Simulation summary

With LAK, we obtain for Pd substituting for Ru in RuNiAl4 (space group R-3m) (1 in 4) a D(E) averaged from about 0.4 eV below to about 0.4 eV above E_F of 0.449 states/eV per atom.